Computed values

RhNi<sub>4</sub> (Immm) by r²SCAN+rVV10 -> net magnetic moment μ 0.78 Bohr magnetons per atom
MoWP₂O₁₀ (P4mm) by PBEsol -> net magnetic moment μ 0.09 Bohr magnetons per atom
Co<sub>4</sub>Cu<sub>3</sub>Ag (P-6m2) by WC -> net magnetic moment μ 0.79 Bohr magnetons per atom
Cd<sub>2</sub>MnS<sub>3</sub>(010) surface (Imm2), 12.1 Å film by PBE -> net magnetic moment μ 0.83 Bohr magnetons per atom